Computed values

Sc<sub>5</sub>GeS<sub>4</sub> [I4/m, no. 87] by r2SCAN → net magnetic moment μ 0.00 μB per atom
FeBeTe<sub>2</sub> [P-4m2, no. 115] by r²SCAN+rVV10 → net magnetic moment μ 0.00 μB per atom
CaHfS3 [Pnma] by r2SCAN → net magnetic moment μ 0.00 μB per atom
CoPd [P4/mmm] by r2SCAN → net magnetic moment μ 1.19 μB per atom [measured: CoPd (Fm-3m): saturation moment per atom = 1.16 μB (extrapolated to 0 K and infinite field, magnetic induction)]
YGd<sub>3</sub>O<sub>6</sub> [R-3, no. 148] by r2SCAN → net magnetic moment μ 0.00 μB per atom
Ga<sub>4</sub>Mo [Im-3m, no. 229] by r2SCAN → net magnetic moment μ 0.00 μB per atom
Ti<sub>5</sub>Te<sub>4</sub> [I4/m, no. 87] by r²SCAN+rVV10 → net magnetic moment μ 0.00 μB per atom
Fe<sub>3</sub>Mn<sub>4</sub> [P1, no. 1] by r2SCAN → net magnetic moment μ 1.24 μB per atom
AlNaTe<sub>2</sub> [I4/mcm, no. 140] by r2SCAN → net magnetic moment μ 0.00 μB per atom
Cu<sub>5</sub>K<sub>2</sub>Te<sub>5</sub> [Cmcm, no. 63] by r2SCAN → net magnetic moment μ 0.00 μB per atom
CsLiCd3O4 [Cm] by r2SCAN → net magnetic moment μ 0.00 μB per atom
calcite-type scandium orthoborate by SCAN → net magnetic moment μ 0.00 μB per atom
manganese fluosilicate [R-3, no. 148] by r²SCAN+U (remark: the magnetic order is undecided) → net magnetic moment μ 0.00 μB per atom
BiIn<sub>2</sub>P [I-42d, no. 122] by r²SCAN+rVV10 → net magnetic moment μ 0.00 μB per atom
Ir<sub>2</sub>Ba<sub>4</sub>O<sub>9</sub> [P321, no. 150] by r2SCAN (remark: the magnetic order is undecided) → net magnetic moment μ 0.00 μB per atom
Al<sub>2</sub>Mn<sub>5</sub>B<sub>2</sub> [Cmce, no. 64] by r2SCAN → net magnetic moment μ 0.00 μB per atom
BeGeAsP [Cc, no. 9] by r2SCAN → net magnetic moment μ 0.00 μB per atom
divanadium trioxide [Ia-3, no. 206] by HSE06 → net magnetic moment μ 0.00 μB per atom
zinc selenate [I-4, no. 82] by r2SCAN → net magnetic moment μ 0.00 μB per atom
Ti9O2N4 [P-3c1] by r2SCAN → net magnetic moment μ 0.00 μB per atom
VCa<sub>6</sub>O<sub>8</sub> [Fm-3m, no. 225] by HSE06 (remark: the magnetic order is undecided) → net magnetic moment μ 0.00 μB per atom
Pt<sub>5</sub>Fe<sub>4</sub> [I4/mmm, no. 139] by r2SCAN (remark: the magnetic order is undecided) → net magnetic moment μ 1.66 μB per atom
anti-K2NiF4-type Ba<sub>4</sub>Sb<sub>2</sub>O by r²SCAN+rVV10 → net magnetic moment μ 0.00 μB per atom
Pb2ZrTiO6 [I4mm] by r2SCAN → net magnetic moment μ 0.00 μB per atom